gaseous ZnEtPh, name: ethyl(phenyl)zinc by ωB97M-V//ωB97X-D3(BJ) => energy change of the cation on relaxation from the neutral geometry -0.36 eV